First-principles data

At the PBEsol level, Li₃BrICl in Cc, no. 9 shows a Hill-averaged shear modulus GH of 6.23 GPa, a Young's modulus E in the Hill approximation of 16.98 GPa, a highest Gamma-point phonon wavenumber of the calculated cell of 369.9 1/cm, a mixing energy relative to Li₃BrI₂ and Li₃BrCl₂ in the Imm2 structure of 6.110 meV atom⁻¹, a Voigt-Reuss-Hill Poisson ratio ν_VRH of 0.362 and a vL (polycrystal) of 3.151 km/s.